Calculated properties

compound & system & theory & remark & net spin moment (charge state -4) [μB] & shortest distance across the vacancy, C-C (charge state -4) [Å] \\
\hline
V_Si near the interface in SiO2/4H-SiC model 3, with SiO2 on both polar faces & 0.6 Å into the 4H-SiC from interface 1, the Si face, (0001), of 4H-SiC against SiO2, at a site bonded to 3 C + 1 O & HSE & one site in one model & 0.00 & 3.30 \\